Task: estimate the DFT-r2SCAN result for NiAg71Al8 [Pm].
Answer: calculated band gap 0.00 eV